r²SCAN on HSE06 geometries predicts that interstitial tungsten in baddeleyite-type HfO2 (charge +1, spin 1/2, about C1 symmetry, nucleus: Hf with 7 O at 2.10 to 2.26 Å and 1 W at 2.84 Å, 2.84 Å from the atom with the most spin) has a net spin on the atom (in its Voronoi cell) of 0.012 electrons.
r²SCAN+rVV10 gives rocksalt GaN co-doped with 8.33% Zn on the cation sublattice and 8.33% O on the anion sublattice (relaxed lattice parameters and positions (zero stress), one Ga44Zn4N44O4 SQS, no configurational averaging) an effective coordination number of Ga of 5.9, a mean bond length of Ga of 2.098 Å, an effective coordination number of Zn of 6.0, a mean bond length of Zn of 2.197 Å, an effective coordination number of N of 5.9 and a mean bond length of N of 2.099 Å.